Calculated properties

Compound & Space group & System & Method & Remark & Result \\
\hline
VIrCo & P63/mmc & -1.5% biaxial strain in the (0001) plane & MACE-MPA-0 (machine-learned potential) & - & cell volume per atom 12.3 Å³ per atom \\
ZnZr$_2$Sn & I4/mmm & - & DFT (PBEsol) & - & cell volume per atom 19.6 Å³ per atom \\
MoSi & Pm-3m & - & DFT (LDA) & - & DOS within ~0.2 eV of E$_F$ 1.144 states/eV per atom; average Fermi velocity 4.460 10⁵ m/s \\
ordered MoS$_{0.5}$Te$_{1.5}$ & P-3m1 & -3% (0001) biaxial strain & r2SCAN+rVV10 & - & strain along the (0001) plane normal 1.545 % \\
CaLaPdAu & F-43m & - & MACE-MPA-0 (machine-learned potential) & - & cell volume per atom 24.8 Å³ per atom \\
L10 MnAl & - & - & hybrid DFT (HSE06) & - & net spin moment 1.84 μB/atom \\
CoPt7 & I4/mmm & - & PBEsol+DMFT & - & largest long-lived d-shell local moment in the paramagnetic state 1.845 μB; maximum instantaneous local moment of a d shell 2.031 μB \\
K$_2$HfTaO$_6$ & Fm-3m & - & hybrid DFT (HSE06) & without LO-TO splitting & maximum zone-center phonon frequency (no LO-TO splitting) 879 cm^-1 \\